Simulation summary

amorphous phase of HfSiO4, one Kr atom, deepest energy well in a single cell, centered 3.24 Å from the closest atom of the undisturbed matrix, with a closest contact of 3.31 Å between Kr and O by r2SCAN+rVV10 (remark: not checked against measurements; a learned potential made the glass) => dissolution energy (referenced to the free gas, negative if favorable) -0.41 eV, zero-point energy (ZPE) contribution to the energy of solution 0.01 eV
Al3Sc (space group Pm-3m), one I atom captured by the Al monovacancy, 4 Sc and 8 Al around I, counting Al vacancy formation relative to pure Al, I supplied by HI with loss of H2 by PBEsol on rescaled r2SCAN geometries (remark: not checked against measurements) => solution energy E_sol excluding zero-point energy 2.59 eV, solution energy including r2SCAN zero-point energy 2.60 eV